Computed values

| compound | symmetry | method | result |
|---|---|---|---|
| WN | No. 221 | DFT (r2SCAN) | plasma frequency 5.46 eV; rms electron group velocity at EF 7.15 ×10⁵ m/s; resistivity–mean free path product (ρλ) 12.0 ×10⁻¹⁶ Ω m² |
| AgAu2In2 | No. 59 | DFT (r2SCAN) | plasma frequency 6.98 eV; rms electron group velocity at EF 11.3 ×10⁵ m/s; resistivity–mean free path product (ρλ) 11.8 ×10⁻¹⁶ Ω m²; lowest plasma frequency ωp 6.00 eV; maximum plasma frequency 7.70 eV; figure of merit ρλ along the optimal transport axis 9.80 ×10⁻¹⁶ Ω m² |
| HfTaAlC | No. 187 | DFT (r2SCAN) | plasma frequency 3.55 eV; rms electron group velocity at EF 4.66 ×10⁵ m/s; resistivity–mean free path product (ρλ) 20.3 ×10⁻¹⁶ Ω m²; lowest plasma frequency ωp 3.06 eV; maximum plasma frequency 3.76 eV; figure of merit ρλ along the optimal transport axis 19.9 ×10⁻¹⁶ Ω m² |
| MnCo2Pt9 | No. 123 | DFT (r2SCAN) | plasma frequency 5.43 eV; rms electron group velocity at EF 4.66 ×10⁵ m/s; resistivity–mean free path product (ρλ) 8.80 ×10⁻¹⁶ Ω m²; lowest plasma frequency ωp 5.01 eV; maximum plasma frequency 5.63 eV; figure of merit ρλ along the optimal transport axis 8.21 ×10⁻¹⁶ Ω m² |
| NiSbAs | P2/m | DFT (r2SCAN) | plasma frequency 4.54 eV; rms electron group velocity at EF 6.19 ×10⁵ m/s; resistivity–mean free path product (ρλ) 15.7 ×10⁻¹⁶ Ω m²; lowest plasma frequency ωp 3.68 eV; maximum plasma frequency 5.31 eV; figure of merit ρλ along the optimal transport axis 12.3 ×10⁻¹⁶ Ω m² |
| MgRh4CuGa2 | P4/mmm | DFT (r2SCAN) | plasma frequency 5.12 eV; rms electron group velocity at EF 5.22 ×10⁵ m/s; resistivity–mean free path product (ρλ) 10.6 ×10⁻¹⁶ Ω m²; lowest plasma frequency ωp 4.66 eV; maximum plasma frequency 5.33 eV; figure of merit ρλ along the optimal transport axis 9.78 ×10⁻¹⁶ Ω m² |
| Ti5Si2As2 | No. 64 | DFT (r2SCAN) | plasma frequency 1.84 eV; rms electron group velocity at EF 2.43 ×10⁵ m/s; resistivity–mean free path product (ρλ) 37.9 ×10⁻¹⁶ Ω m²; lowest plasma frequency ωp 1.53 eV; maximum plasma frequency 2.02 eV; figure of merit ρλ along the optimal transport axis 33.0 ×10⁻¹⁶ Ω m² |
| Cu5Si2Se7 | No. 5 | DFT (r2SCAN) | plasma frequency 1.77 eV; rms electron group velocity at EF 2.32 ×10⁵ m/s; resistivity–mean free path product (ρλ) 40.0 ×10⁻¹⁶ Ω m²; lowest plasma frequency ωp 1.38 eV; maximum plasma frequency 2.02 eV; figure of merit ρλ along the optimal transport axis 30.7 ×10⁻¹⁶ Ω m² |
| Ca3IrGa3Ge2 | No. 189 | DFT (r2SCAN) | plasma frequency 3.75 eV; rms electron group velocity at EF 3.99 ×10⁵ m/s; resistivity–mean free path product (ρλ) 16.9 ×10⁻¹⁶ Ω m²; lowest plasma frequency ωp 3.06 eV; maximum plasma frequency 4.05 eV; figure of merit ρλ along the optimal transport axis 15.6 ×10⁻¹⁶ Ω m² |
| Sr3In2Ga9 | Immm | DFT (r2SCAN) | plasma frequency 4.65 eV; rms electron group velocity at EF 7.50 ×10⁵ m/s; resistivity–mean free path product (ρλ) 18.2 ×10⁻¹⁶ Ω m²; lowest plasma frequency ωp 4.23 eV; maximum plasma frequency 4.99 eV; figure of merit ρλ along the optimal transport axis 16.9 ×10⁻¹⁶ Ω m² |
| HfRhIn5 | No. 123 | DFT (r2SCAN) | plasma frequency 5.01 eV; rms electron group velocity at EF 7.60 ×10⁵ m/s; resistivity–mean free path product (ρλ) 15.4 ×10⁻¹⁶ Ω m²; lowest plasma frequency ωp 3.73 eV; maximum plasma frequency 5.54 eV; figure of merit ρλ along the optimal transport axis 12.7 ×10⁻¹⁶ Ω m² |
| Sc4C2F | R-3m | DFT (r2SCAN) | plasma frequency 2.33 eV; rms electron group velocity at EF 2.52 ×10⁵ m/s; resistivity–mean free path product (ρλ) 24.0 ×10⁻¹⁶ Ω m²; lowest plasma frequency ωp 0.98 eV; maximum plasma frequency 2.76 eV; figure of merit ρλ along the optimal transport axis 17.1 ×10⁻¹⁶ Ω m² |